DFT results

Ru2ZrAl in P4/mmm, no. 123 by r2SCAN => ρλ along the worst axis 12.6 ×10⁻¹⁶ Ω m²